DFT results

[r2SCAN] MnZn12 (#204), on the lattice of MnAl12: average DOS within approximately ±0.4 eV of the Fermi level = 0.357 states/eV per atom, spin polarisation in the vicinity of the Fermi level = -8.68 %, maximum spin magnetic moment on a single atom = 3.677 μB
[r2SCAN] Mn2IrRh2PtAl2 (#115), P-4m2 order with 67% unlike pairs: average DOS within approximately ±0.4 eV of the Fermi level = 0.231 states/eV per atom, spin polarisation in the vicinity of the Fermi level = 54.35 %, maximum spin magnetic moment on a single atom = 3.914 μB, ΔE relative to the P-4m2 ordered structure (100% unlike pairs) = 9.309 meV atom⁻¹
[PBEsol] Si7Ge5 (#8): average DOS within approximately ±0.4 eV of the Fermi level = 0.346 states/eV per atom
[TM] Pt4Ni3PdAu4In4 (#107): average DOS within approximately ±0.4 eV of the Fermi level = 0.414 states/eV per atom
[PBEsol] Ge5Si7C4 (Pm), +2% uniaxial strain along [001]: average DOS within approximately ±0.4 eV of the Fermi level = 0.126 states/eV per atom, strain energy = 2.848 meV atom⁻¹, uniaxial tensile stress (negative in compression) = 3.100 GPa
[rVV10] C26H12Br4FeO2S12 (C2/c), +2% biaxial strain in the (001) plane, other dimensions held: average DOS within approximately ±0.4 eV of the Fermi level = 0.111 states/eV per atom, spin polarisation in the vicinity of the Fermi level = -39.72 %, maximum spin magnetic moment on a single atom = 3.659 μB, strain energy = 1.163 meV atom⁻¹, ⟨σ∥⟩ (tension positive) = 0.580 GPa
[LDA] Au8Zn2Mg (C2/m), on the lattice of Au8Zn2Ga: average DOS within approximately ±0.4 eV of the Fermi level = 0.260 states/eV per atom
[TM] Hf2Ta2Se7Te (#6): average DOS within approximately ±0.4 eV of the Fermi level = 0.392 states/eV per atom